Simulation summary

r²SCAN with HSE06 band edges gives nitrogen at the sulfur position in ordered Cd0.75Zn0.25S in P-43m a zero-phonon transition energy for electron capture by the q = 0 defect of 1.66 eV, a Franck-Condon shift dFC for capture of an electron by a center of charge 0 of 0.34 eV, a mean phonon energy of the q → q − 1 electron-capture transition with q = 0 of 30 meV, a Huang–Rhys factor (lower bound) for electron capture in the 0 charge state of 11.2, a classical barrier height Eb for radiationless electron capture at defect charge 0 of 1.30 eV and an emission peak energy for radiative electron capture in charge state 0 of 1.32 eV.